Calculated properties

HSE03 predicts that HfZr$_{4}$CN$_{4}$ [Imm2, no. 44] has a calculated band gap of 0.0 eV. HSE predicts that Mg$_{3}$VRh$_{4}$(10-10) surface [R-3m, no. 166] (5.0-Å-thick slab) has a calculated band gap of 0.0 eV. HSE12s gives Ta$_{5}$Ga$_{3}$ [I4/mcm, no. 140] a calculated band gap of 0.0 eV. HISS predicts that an ultrathin sheet of SnZnSe$_{2}$ [P6$_{3}$mc, no. 186] (thickness of 2 layers) has a calculated band gap of 1.1 eV. HSE06+D3 predicts that InGa$_{5}$Se$_{2}$S$_{4}$ [Cm, no. 8] has a calculated band gap of 2.2 eV. HSE gives Sc$_{5}$Pd$_{4}$Al(101) surface [P4/mmm, no. 123] (9.7-Å-thick slab) a calculated band gap of 0.0 eV. HSE gives Sc$_{2}$Ag$_{2}$Ti$_{2}$Se$_{5}$S$_{3}$ [Cm, no. 8] a calculated band gap of 0.4 eV. HSE gives CoAuSn$_{6}$ [R-3, no. 148] a calculated band gap of 0.0 eV. HISS gives HfMnO$_{4}$(010) surface [P2/c, no. 13] (5.1-Å-thick slab) (remark: not the ground state) a calculated band gap of 3.6 eV. HSE predicts that Ru$_{4}$Ir$_{4}$Co [I4/mmm, no. 139] has a calculated band gap of 0.0 eV. AM05 predicts that Ni$_{5}$Cu$_{6}$ [C2/m, no. 12] has a calculated band gap of 0.0 eV. HSE gives Ga$_{4}$NP$_{2}$As(11-20) surface [P3m1, no. 156] (3.7-Å-thick slab) a calculated band gap of 3.1 eV. r²SCAN gives CaZrP$_{2}$(11-20) surface [R3m, no. 160] (7.6-Å-thick slab) a calculated band gap of 0.4 eV. GW (G0W0@r²SCAN) predicts that the (001) surface of NaBH4 [P42/nmc] (11.6 Å film) (remark: doubtful) has a calculated band gap of 9.3 eV. HSE gives a (10-11) thin film of PtAg$_{2}$ (approx. thickness: 11 Å, orientation: {511} (parent cubic basis), substitution: Au for outermost Ag) a calculated band gap of 0.0 eV. HSE gives LaAuGe(11-20) surface [P-6m2, no. 187] (6.6-Å-thick slab) a calculated band gap of 0.0 eV. PBEsol+DMFT predicts that TiVO$_{4}$(001) surface [Pmma, no. 51] (9.4-Å-thick slab) has a calculated band gap of 0.0 eV. HSEsol predicts that Nb$_{5}$Mo [C2/m, no. 12] has a calculated band gap of 0.0 eV. optB86b-vdW+U+SOC predicts that CaCu$_{3}$Si$_{2}$Ge$_{2}$O$_{12}$ [C2/m, no. 12] has a calculated band gap of 2.7 eV. HISS predicts that a (110) thin film of Ti$_{5}$Ru$_{3}$ (approximately 9 Å thick) has a calculated band gap of 0.0 eV. HSE predicts that the (001) surface of HfNb2Ge [Cmcm] (4.1 Å film) has a calculated band gap of 0.0 eV. GGA-PBEsol predicts that MnFe$_{3}$PtPd [Pmm2, no. 25] (remark: doubtful) has a calculated band gap of 0.0 eV. HISS+SOC predicts that antimony oxysulfide [Cmc2$_{1}$, no. 36] has a calculated band gap of 1.2 eV. HSEsol predicts that the (10-10) surface of SrSn2Se3 [P-3m1] (11.1 Å film) has a calculated band gap of 1.0 eV.